Computed values

We ran r²SCAN+rVV10 on the etch step *Ti + *I → TiI(g) (the Ti is an adatom, and takes I from the terrace) on Ti(0001) with a terrace I coverage of 0.8 nm⁻² (surface unit cell of 1.19 nm²) (remark: r2SCAN+rVV10's magnetism here may be an artefact) and found that its Ti-I distance at the transition state (a bond that the reaction forms) is 3.80 Å, its Ti-I distance at the transition state (a bond that the reaction breaks, shorter of two) is 2.83 Å, its Ti-I distance at the transition state (a bond that the reaction breaks, longer of two) is 3.29 Å and its lower bound on the transition state's imaginary frequency is 30 cm-1.